Calculated properties

| Formula | System | Method | Remark | Result |
|---|---|---|---|---|
| Si-C bond scission in Si(OH)F2-CH3 (low-k SiCOH cluster model) by aqueous F⁻ in the presence of NH4⁺ | with 3 extra water molecules treated explicitly, 1 mol L⁻¹ preassembled etchant, via an associative pathway | r²SCAN-D4/SMD//B3LYP-D4 | this method missed its lab check | G_rel of the 3rd intermediate (adduct, T = 25 °C, zero at isolated reactants) 54.2 kJ mol⁻¹; Gibbs energy of the fourth transition state relative to the separated reactants (Si-C breaks and H transfer, 25 °C) 134.6 kJ/mol; free energy of the product complex with respect to the isolated reactants at 25 °C -97.4 kJ mol⁻¹ |
| Si–N bond cleavage in SiF3-N(CH3)2 (a cluster model of SiCN) by OH⁻ in aqueous solution | extra explicit waters: 3, etchant: 1 M, mechanism: associative | DLPNO-CCSD(T)/CBS//B3LYP-D4 plus ωB97M-V/SMD solvation | this method missed its lab check | G_rel of the 3rd intermediate (adduct, T = 25 °C, zero at isolated reactants) -76.5 kJ mol⁻¹; free energy of the product complex with respect to the isolated reactants at 25 °C -113.4 kJ mol⁻¹ |
| aqueous reaction SiF3-NHSiH3 + F⁻ (Si–N cleavage, SiN_x cluster model) | extra explicit waters: 4, etchant: 1 M, mechanism: associative | r²SCAN-D4/SMD//B3LYP-D4 | this method missed its lab check | G_rel of the 3rd intermediate (adduct, T = 25 °C, zero at isolated reactants) -57.4 kJ mol⁻¹; Gibbs free energy change at 25 °C on going from the separated reactants to transition state 4 (breaking of the Si-N bond) -38.8 kJ mol⁻¹; free energy of the product complex with respect to the isolated reactants at 25 °C -55.8 kJ mol⁻¹ |
| aqueous reaction Si(NH2)2NH(SiH2NH)3 (ring cluster model of silicon nitride) + H3O⁺ with acid hydrolysis of the Si–N bond at Si(NH2)2-NH | extra explicit waters: 3, etchant: 1 M, mechanism: associative | r²SCAN-D4/SMD//B3LYP-D4 | this method missed its lab check | G_rel of the 3rd intermediate (adduct, T = 25 °C, zero at isolated reactants) -41.7 kJ mol⁻¹; free energy of the adduct INT4 relative to the isolated reactants at 25 °C -40.9 kJ mol⁻¹; Gibbs free energy change at 25 °C on going from the separated reactants to transition state 4 (breaking of the Si-N bond) -27.6 kJ mol⁻¹; free energy of the product complex with respect to the isolated reactants at 25 °C -110.0 kJ mol⁻¹ |
| the aqueous cleavage of the Si-N bond of Si(NH2)2(OH)-NHSiH3 (a cluster model of silicon nitride) by H3PO4 with H3O⁺ | 3 further explicit waters, etchant at 1 mol/L, its parts already together, associative path | PBE0-D3(BJ)/SMD//B3LYP-D4 | this method missed its lab check | G_rel of the 3rd intermediate (adduct, T = 25 °C, zero at isolated reactants) -70.1 kJ mol⁻¹ |